| Compound | Case | Functional | Remark | Result |
|---|---|---|---|---|
| 4H-SiC(0001), with one H on each top Si atom, after adsorbing 6.1 HF per nm² | periodic surface cell, 0.98 nm² in area | r2SCAN+rVV10 | a rebuilt layer, which a real surface needn't reach; on the hexagonally stacked one of this polytype's two terraces; this method missed its lab check on level shifts | vacuum level shift relative to the unmodified surface, referenced to the electrostatic potential deep in the slab 0.70 eV |
| Ir(acac)3/H2O2 thermal ALD process for Ir on Ir(111) | doses: 10 Pa for 2 s then 100 Pa for 10 s, with 5 s purges, acac: acetylacetonate | a mean-field microkinetic model on r2SCAN+rVV10//rev-vdW-DF2 (worse than guessing on published processes) | this model missed its lab check; the model has no sink for the precursor's carbon, so any that stays limits growth | low-temperature edge of the ALD window for temperatures scanned from 50 to 400 °C 175 °C |
| a free-standing (010) film of 5 cation layers cut from brookite (Pbca) TiO2 | indexed on a 9.2 × 5.4 × 5.1 Å cell, bare | r2SCAN+rVV10 | this method missed its lab check | interlayer relaxation between cation layers 1 and 2 relative to the bulk (numbered from the surface, averaged over both faces) -1.0 %; interlayer relaxation between cation layers 2 and 3 relative to the bulk (numbered from the surface, averaged over both faces) 0.0 % |
| amorphous indium zinc oxide with an atomic In:Zn ratio of 1:1 | O atom (bonded to 1 In and 3 Zn; 3.22 Å from the defect) at an O vacancy (charge 0; the missing O was bonded to 1 In and 3 Zn; nearest metals Zn at 1.5 Å, Zn at 1.7 Å, Zn at 1.7 Å, Zn at 2.7 Å and In at 3.0 Å) | r2SCAN | such values missed their lab check; a learned potential made the glass; it may ionize in a larger cell; includes a lasting rearrangement of the glass | nuclear quadrupole coupling constant C_Q of ¹⁷O -1.61 MHz; quadrupolar asymmetry 0.23 |